* SnGeSi14 in P-4m2: rSCAN conduction-band effective mass 0.27 m_0
* AlBN2 in #187, under 4 GPa: PW91 theoretical minimum direct band gap 2.087 eV